Simulation summary

At the PET-OMAD-S (machine-learned potential) level, SnSi3 [No. 164] shows a volume per atom of 23.3 Å³ per atom.